| Formula | Symmetry | Theory | Result |
|---|---|---|---|
| V$_{2}$CoRb$_{2}$O$_{7}$ | P-42$_{1}$m | r2SCAN+U | electrons per atom (filled shells, Rb 4p) 6.0; band centre from the valence band top (filled shells, Rb 4p) -9.26 eV; electrons per atom (filled shells, Co 3d) 7.1; band centre from the valence band top (filled shells, Co 3d) -2.61 eV; electrons per atom (filled shells, V 3d) 2.9; band centre from the valence band top (filled shells, V 3d) -3.81 eV |
| Au$_{2}$RbCs$_{5}$O | I4mm | DFT (r2SCAN) | states at Fermi level with spin-orbit coupling 0.76 per eV per atom |